First-principles data

Task: estimate the r2SCAN+rVV10 result for C2H4 adsorbed on GaN(0001), with NH2 on three in four of the top Ga atoms and NH3 on the rest (coverage 0.95 per nm², intact) (remark: not checked against measurements; the slab has an unscreened polarization field).
Answer: E_slab+ads − E_slab − E_ads,free -0.24 eV